crystal, system, theory, remark, adsorption energy (negative if bound) [eV]
"SiMe3(NMe2) adsorbed on dried amorphous SiO2, with strained, exposed Si and 1.4 free OH per nm²", "coverage 0.69 per nm², intact", HSE06-D3//r2SCAN+rVV10, "the same calculation in r2SCAN+rVV10 missed its lab check; one small patch, and a learned potential made the glass; the surface is metastable, as it has a lower form", -1.85